When the (11-20) surface of In3Al2N2P3 (R3m) (7.6 Å film) is calculated with HSE06 (remark: doubtful: the run may have ended in a false, metastable or unconverged electronic or spin state), the VBM depth below vacuum is 5.80 eV.